Simulation summary

amorphous Al2O3 with 7.2 OH per nm², MoCl5 adsorbed on a full inhibitor layer of octylphosphonic acid (bound by OctPO3H2 → OctPO3H2*; 4.5 per nm²), less one molecule per cell,, 1.11 nm² cell, gas at 10 Pa by transition-state theory on HSE06-D3(BJ)//r2SCAN+rVV10 (remark: not checked against measurements; one patch of a glass that a learned potential made; the reference layer relaxed to a lower form; the slab has a lower form; with estimated vibrations) -> common logarithm of the fraction of sites occupied by the intact molecule at equilibrium at 400 °C, disregarding reactions -5.2
amorphous MoO$_{3}$ slab with a surface OH density of 4.1 per nm², modeling the native oxide on molybdenum, reaction C6H11* + H2O → C6H12O + H* at a full inhibitor layer of 3-hexyne (bound by hexyne + H* → C6H11*; 2.7 per nm²), 1.46 nm² supercell by rev-vdW-DF2//r2SCAN+rVV10 (remark: r2SCAN+rVV10 missed its lab check on layers' densities and losses; one patch of a glass that a learned potential made) -> reaction energy between isolated reactants and isolated products 0.58 eV